optB88-vdW predicts that CaMgTl2Al (I-4m2, no. 119) has a DOS within ~0.2 eV of EF of 0.300 states/eV per atom. PBEsol gives V3IrRh (Cmmm, no. 65) a mean atomic volume of 13.4 Å^3/atom. PBEsol predicts that rubidium ferrate (Rb2FeO4) (Cmcm, no. 63) (spin-restricted) has a length of lattice vector a of 6.173 angstrom, a b-axis length of 10.49 angstrom, a cell length c of 8.380 angstrom, a density ρ of 3.558 g/cm³ and an avg. NN distance rNN of 1.993 angstrom. PBEsol gives niobium pentoxide (Nb2O5) (Pnma, no. 62) a photon energy at which the absorption coefficient reaches 10 μm⁻¹ of 3.871 eV, a reflectivity at 589 nm of 16.02 %, a 589 nm refractive index of 2.335, a k at 589 nm of 0.000 and a 193 nm refractive index of 1.907. Measurements on Nb2O5 (B, C2/c) find a refractive index of 2.64 (at 632.8 nm).